First-principles data

Zr2Ta3Si4 (space group P21/c), V_Ta^0 defect (14-fold site), cell size N_atoms = 36
functional: PBEsol
density of states within about 0.4 eV of the Fermi level: 0.359 states/eV per atom

GdAgCu4 (space group F-43m), neutral H interstitial, 24-atom cell
functional: HSE06
density of states within about 0.4 eV of the Fermi level: 0.340 states/eV per atom
spin polarisation near the Fermi level: -9.80 %
net spin moment of the cell: 29.27 μB

Ni3Sb2As2(0 1 0) (space group P21/c), 15.9 Å thick
functional: BLYP
density of states within about 0.2 eV of the Fermi level: 0.568 states/eV per atom

Hf5C4N(1 1 0) (space group I4/m), 10.3 Å thick
functional: HSE06
density of states within about 0.2 eV of the Fermi level: 0.122 states/eV per atom

W2MoVSe8 (space group Pmm2), Vac_W^0 defect (site 1 of 2), vs. pure elements, 24 atoms/cell
functional: HSE06
remark: doubtful: it includes the strain energy of another functional's geometry
formation energy: 5.69 eV

Mg3La3AuIn2 (space group P-62m), (10-10) surface, 13.3 Å film
functional: BLYP
work function: 2.09 eV

Cu2SnS2Se (space group Cmc21)
functional: PET-OMat-S (machine-learned potential)
volume: 21.6 Å³/atom

GaAl7P4As4 (space group Cm)
functional: PET-MAD-S 1.6+D3(BJ) (machine-learned potential)
formation energy: -0.63 eV/atom

ThCr2Si2-type RbCo2Se2(1 0 1) (space group I4/mmm), 11.0 Å thick
functional: PBEsol
work function: 3.71 eV

SrY2O4 (space group Fd-3m), In substituting for Y, 1 in 8
functional: LDA
remark: doubtful: it includes the strain energy of another functional's geometry
substitution energy: 5.29 eV

YTaO4 (space group Pmn21), Y_Ta^0 defect, cell size N_atoms = 24
functional: HSE06
mean outward shift of the defect site's first shell of neighbours: 0.234 Å
largest shift of a host atom: 0.542 Å

V5Ir4Pt (space group P4/mmm)
functional: HSE06
remark: doubtful: it includes the strain energy of another functional's geometry
formation energy: -0.60 eV/atom